First-principles data

3R β-In₂Se₃, +1.5% (0001) biaxial strain / PBE+D3(BJ) (remark: doubtful) / near-Fermi-level density of states (DOS, window half-width ≈ 0.2 eV) 0.113 states/eV per atom
SiGe [I-4m2] / DFT-LDA / near-Fermi-level density of states (DOS, window half-width ≈ 0.2 eV) 0.367 states/eV per atom / average electron speed at the Fermi level 13.33 10⁵ m/s
strontium ruthenium tin oxide (Sr₂RuSnO₆) [P4/mmm] / r2SCAN meta-GGA / near-Fermi-level density of states (DOS, window half-width ≈ 0.2 eV) 0.198 states/eV per atom / near-EF spin polarization -90.17 % / maximum spin magnetic moment on a single atom 1.158 μ_B
Ag₃AuCu₂Sn₂ intermetallic [Amm2] / PBE+D3(BJ) / near-Fermi-level density of states (DOS, window half-width ≈ 0.2 eV) 0.269 states/eV per atom